First-principles data

In-Ga-Zn oxide (amorphous, 2:1:1 metal atomic ratio), O atom (bonded to 2 In and 1 Ga; 2.77 Å from the defect) at interstitial H (charge -1; as H on metal; nearest metals Zn at 1.6 Å, In at 2.1 Å, Ga at 2.7 Å, Zn at 2.8 Å and In at 3.2 Å) by r²SCAN (remark: not checked against measurements; a learned potential made the glass; usually not the lowest form at this charge; without the cell's charged background, about 0.2 eV higher per unit of positive charge; with the core hole its sign may differ) → initial-state O 1s core-level binding energy shift relative to the O average in the defect-free film -0.21 eV, O 1s binding energy shift in the initial-state approximation, relative to the same atom without the defect 0.06 eV
dipolar dissociation (DD) channel e + OCH2CF3 → O⁻ + [CF3CH2]⁺ + e (gas phase, rearranged cation), parent molecule: 2,2,2-trifluoroethoxyl radical by PBE0-D3(BJ)//ωB97X-D3(BJ) (remark: not checked against measurements) → thermochemical reaction threshold ΔE(0 K) 11.49 eV
gaseous AuCl, name: gold monochloride by ωB97X-D3(BJ) → ZPVE 0.023 eV, vibrational frequency (harmonic) 372 cm^-1
gaseous Se2, name: diselenium by CCSD(T)//ωB97X-D3(BJ) (remark: not checked against measurements) → IP_vert 8.73 eV, adiabatic ionisation potential (AIP) 8.77 eV, vertical EA 1.74 eV, vertical detachment energy (VDE) of the anion 1.98 eV
Hf(OiPr)4 adsorbed on amorphous SiO2 with 2.1 OSiMe3 and 2.1 OH per nm², coverage 0.69 per nm², reacted: split into HfSiC12H30O4 (with C3H9OSi from the surface, on O) and C3H7O (on Si), 1 Hf-O bond opened by rev-vdW-DF2//r2SCAN+rVV10 (remark: not checked against measurements; one small patch, and a learned potential made the glass; counts from the monomer, though the vapour can be largely dimers; the surface is metastable, as it has a lower form; other products may be lower) → energy of reactive adsorption from the gas phase, negative for exothermic adsorption -0.83 eV
substitutional hydrogen on an oxygen site, H_O, in amorphous indium gallium zinc oxide (In:Ga:Zn = 2:1:3), charge 0, with H bonded to Zn at 1.70 Å, In at 2.02 Å, In at 2.32 Å, and 2.72 Å from the nearest O by r²SCAN (remark: a learned potential made the glass) → Bader charge of H -0.45 e
amorphous InGaZnO4 of low density (5.53 g/cm³), Zn atom (bonded to 5 O; 3.61 Å from the defect) at interstitial H (charge +1; as a hydroxyl; nearest metals Zn at 2.4 Å, In at 2.6 Å, In at 2.7 Å, Ga at 2.9 Å and In at 3.4 Å) by r²SCAN (remark: not checked against measurements; a learned potential made the glass; includes a lasting rearrangement of the glass; without the cell's charged background, about 0.2 eV higher per unit of positive charge; with the core hole its sign may differ) → initial-state Zn 1s core-level binding energy shift relative to the Zn average in the defect-free film -0.19 eV, Zn 1s binding energy shift in the initial-state approximation, relative to the same atom without the defect -0.03 eV
amorphous In-Ga-Zn oxide (In:Ga:Zn = 1:3:2), Ga atom (bonded to 4 O; 3.56 Å from the defect) (the higher in shift of 2 such) at an O vacancy holding one H (charge -1; as H on metal; the missing O was bonded to 3 Ga; nearest metals Ga at 1.6 Å, Ga at 1.8 Å, Ga at 2.1 Å, Ga at 3.4 Å and Ga at 3.6 Å) by r²SCAN (remark: not checked against measurements; a learned potential made the glass; metals trap two of the electrons, and in HSE06 such forms are almost never as stable as charge +1; without the cell's charged background, about 0.2 eV higher per unit of positive charge; with the core hole its sign may differ) → initial-state Ga 1s core-level binding energy shift relative to the Ga average in the defect-free film -0.44 eV, Ga 1s binding energy shift in the initial-state approximation, relative to the same atom without the defect -0.07 eV
O interstitial in amorphous In-Zn-O (In:Zn = 1:1), at a site where it rests at charge 0 as a peroxide ion, with O bonded to In at 2.16 Å, In at 2.16 Å, and O bonded to Zn at 2.01 Å, In at 2.23 Å by HISS (remark: a learned potential made the glass; not checked against measurements, and a related check on crystals missed; a single hole may be bound too weakly; one site in one model) → effective U of the defect -1.72 eV
Cl-substituted hydroxylated MgO(111) (13.1 bridging OH/nm² before substitution, 3.3 OH/nm² replaced), 0.92 nm² cell by r2SCAN+rVV10 → back bonds broken per computational cell 0.0
one Ne atom + pristine 1L-MoSe2 (1H phase, no substrate) by rev-vdW-DF2 on r2SCAN+rVV10 geometries (remark: r2SCAN+rVV10 missed its lab check on the few such cases measured; partly strain, at r2SCAN+rVV10's lattice constant) → saddle-point energy for passage through the sheet, referenced to the gas phase 6.83 eV, permeation barrier from the physisorbed state 6.87 eV, maximum energy along the penetration path relative to the in-pore well 0.184 eV
Mg/Ta co-substituted wurtzite AlN with cation-site fractions of 25% Mg and 12.5% Ta, (0001) film at -2% biaxial strain, one quasi-random Al30Mg12Ta6N48 cell by DFT-LDA (remark: not checked against measurements) → longitudinal acoustic velocity along c (open circuit) 8.15 km/s
gas-phase silylation reaction SiH3I + SiH4 → Si2H6 + HI by transition-state theory with Eckart tunneling on PBE0-D3(BJ)//ωB97X-D3(BJ) (remark: not checked against measurements) → common logarithm of the high-pressure limiting rate coefficient in cm³ molecule⁻¹ s⁻¹ at 100 °C -39.1, common logarithm of the high-pressure limiting rate coefficient in cm³ molecule⁻¹ s⁻¹ at 200 °C -33.4, common logarithm of the high-pressure limiting rate coefficient in cm³ molecule⁻¹ s⁻¹ at 300 °C -29.6, common logarithm of the high-pressure limiting rate coefficient in cm³ molecule⁻¹ s⁻¹ at 400 °C -26.9
c-boron nitride, Cr interstitial by G0W0 from r2SCAN + r2SCAN relaxation energies (remark: a lower state may be missing; less sure for a partly filled d or f shell; the host's gap may be too narrow; not converged with the cell's size; not checked against measurements) → (+/0) thermodynamic transition level above the valence band edge 3.41 eV
anatase TiO2 with 1 Ti replaced by Hf in a supercell of 8 formula units, (001) film at -2% biaxial strain, space group P-4, the ideal anatase cell's axes a ≤ b, single domain at 0 K and fixed strain by DFT-LDA (remark: the same calculation in r2SCAN+rVV10 missed its lab check) → effective out-of-plane k value over ±1 MV/cm 24.1, field-induced polarization perpendicular to the film at 1 MV/cm 2.05 μC/cm2, stored energy density U (E = 1 MV/cm, out of plane) 1.02 J/cm³
ordered Ge0.25Si0.75 [P-4m2], Mn interstitial, an ordered alloy by HSE (remark: a lower state may be missing; less sure for a partly filled d or f shell; this method missed its lab check) → (2+/+) thermodynamic transition level above the valence band edge 0.37 eV, (2+/+) thermodynamic transition level below the conduction band edge 0.55 eV
CH3NH* ⟶ CH2NH* + H* at the Si-terminated (011) facet of RhSi (MnP structure type, lattice constants b < a < c) by harmonic transition-state theory on r2SCAN+rVV10//rev-vdW-DF2 (remark: the same calculation in rev-vdW-DF2 missed its lab check on barriers) → log10(kf/s⁻¹) at 200 °C 3.2, log10(kf/s⁻¹) at 300 °C 4.7, log10(kf/s⁻¹) at 400 °C 5.7, log10(k_rev/s⁻¹) at 300 °C, per site at unit coverages 11.1
electron-attachment-induced CO loss from gas-phase W(CO)4 giving W(CO)3⁻ by PBE0-D3(BJ)//ωB97X-D3(BJ) (remark: not checked against measurements) → thermochemical reaction threshold ΔE(0 K) 0.20 eV
Si(110) with H termination away from the reaction site, reaction SbH3(g) → SbH2* + H* (dissociative adsorption) at two bonded surface atoms (bare Si and bare Si), 1.25 nm² cell by HSE06-D3(BJ)//r2SCAN+rVV10 with a CCSD(T) cluster correction (remark: r2SCAN+rVV10 missed its lab check on barriers) → Ea from the adsorbed state 0.21 eV, ETS − E(separated reactants) -0.32 eV, ΔE‡_rev 2.56 eV
gas-phase dissociation Ru(CO)4(PMe3) → Ru(CO)3(PMe3) + CO by ωB97M-V//ωB97X-D3(BJ) (remark: not checked against measurements) → bond dissociation energy (BDE) at 0 K 1.44 eV
single Cr adatom on the adsorbate-free Ti-terminated TiN(111) face by r2SCAN+rVV10 (remark: this method missed its lab check on metal adatoms; the program warned about an electronic state; the slab's magnetism may be an artefact) → adsorption energy relative to the free atom (negative = bound) -3.073 eV
Al(CH3)2Cl(ads) on RuAl(100) with Al termination by detailed balance with unit sticking on rev-vdW-DF2 (remark: this method missed its lab check on binding energies) → log10(k_des/s⁻¹) at 200 °C 0.4, log10(k_des/s⁻¹) at 300 °C 3.6, log10(k_des/s⁻¹) at 400 °C 5.7
isolated neutral P–Se atom pair, lowest electronic state found, head-on collision, by centre-of-mass energy by scalar-relativistic LDA (remark: not checked against measurements) → apsis of the collision at 1000 eV 0.504 Å, apsis of the collision at 3000 eV 0.3316 Å
NH2/NH-terminated β-Si3N4(0001) (6.0 NH2 nm⁻², 6.0 NH nm⁻²), band of the scissor of NH2 bonded to Hf and Si (one mode per cell) at the reacting site after the step N-H* + Hf(NEtMe)4 → N-Hf(NEtMe)3* + HNEtMe, 1.5 nm² cell by r2SCAN+rVV10 (remark: such values missed their lab check in r2SCAN+rVV10; the product may have lower forms) → harmonic frequency ω 1573 cm^-1, harmonic wavenumber after deuteration (H → D) 1167 cm^-1